{"formula": "Dy3CdC", "sg": "#221", "xc": "r²SCAN+rVV10", "remark": "4f levels left out", "calculated band gap [eV]": 0.0}